{"formula": "low-density non-crystalline InGaZnO4 (mass density 5.53 g/cm³)", "case": "O atom (bonded to 1 In and 2 Ga at 1.84 to 2.32 Å), defect-free, quenched sample 2", "xc": "r²SCAN with semicore states", "remark": "such values missed their lab check; a learned potential made the glass", "quadrupole coupling C_Q of ¹⁷O [MHz]": 5.83}